HSE06 gives Al₅B₂P₂Sb₅ (space group R3m, rhombohedral) a volume per atom of 24 A^3/atom.
AM05 gives In4Ga2Sb3As3 (space group P3m1) a volume per atom of 30 A^3/atom.
r2SCAN gives Ga3InAsSb2P (space group Pm) a volume per atom of 26 A^3/atom.
TM gives TaZrWMo (space group F4̄3m, cubic) a volume per atom of 17 A^3/atom.
r2SCAN gives B3PAsSb (space group P3m1) a volume per atom of 14 A^3/atom.
MS-PBEl gives Nb₂NiSi₂ (space group Immm, orthorhombic) a volume per atom of 14 A^3/atom.
OFR2 predicts that HfV₂N (space group P4/nmm, tetragonal) has a volume per atom of 13 A^3/atom.
r2SCAN predicts that BaSrCa4La2Ni2 (space group I4/mmm) has a volume per atom of 37 A^3/atom.